Calculated properties

Be-doped cubic BN (F-43m) with 3.12% of the B sites substituted (2.7×10²¹ cm⁻³), periodically repeated neutral dopants, lattice constants fixed at the undoped r2SCAN values, no SOC by LAK on r2SCAN geometries (remark: not checked against measurements) => E_VBM − EF of the pure host at equal hole concentration with a homogeneous compensating background charge 0.326 eV
SiGe (F-43m) with Be on 3.12% of the Ge sites (7.3×10²⁰ cm⁻³), ordered alloy, periodic array of neutral dopants, at the undoped r2SCAN lattice, no spin-orbit coupling by LAK on r2SCAN geometries (remark: not checked against measurements) => valence band maximum minus Fermi energy for the pristine crystal with an equal number of holes in the rigid-band picture 0.442 eV, density of states at the Fermi energy for a rigid-band model of the pristine host with equal hole density 5.6e+21 per eV per cm³
InAlP₂:Be (P-4m2, [Be] = 3.4×10²⁰ cm⁻³, 3.12% of In sites), periodically doped ordered alloy, neutral impurities, r2SCAN cell parameters from before doping, excluding SOC by LAK on r2SCAN geometries (remark: not checked against measurements) => E_VBM − EF of the pure host at equal hole concentration with a homogeneous compensating background charge 0.141 eV
InAlP₂:Be (P-4m2, [Be] = 3.4×10²⁰ cm⁻³, 3.12% of Al sites), periodically doped ordered alloy, neutral impurities, r2SCAN cell parameters from before doping, excluding SOC by TASK on r2SCAN geometries (remark: not checked against measurements) => valence band maximum minus Fermi energy for the pristine crystal with an equal number of holes in the rigid-band picture 0.155 eV, density of states at the Fermi energy for a rigid-band model of the pristine host with equal hole density 4.1e+21 per eV per cm³
InAlP2 (P-4m2) with Be on 6.25% of the Al sites (6.8×10²⁰ cm⁻³), ordered alloy, periodic array of neutral dopants, at the undoped r2SCAN lattice, no spin-orbit coupling by TASK on r2SCAN geometries (remark: not checked against measurements) => valence band maximum minus Fermi energy for the pristine crystal with an equal number of holes in the rigid-band picture 0.220 eV, density of states at the Fermi energy for a rigid-band model of the pristine host with equal hole density 6.5e+21 per eV per cm³
GaP (F-43m) with 6.25% of the Ga atoms replaced by Zn (1.5×10²¹ cm⁻³), periodically repeated neutral dopants, lattice constants fixed at the undoped r2SCAN values, no SOC by LAK on r2SCAN geometries (remark: not checked against measurements) => E_VBM − EF 0.296 eV, E_CBM − EF 2.505 eV